Simulation summary

At the r²SCAN+U level, CoRhF6 (No. 2) shows an energy of formation of -1.98 eV per atom.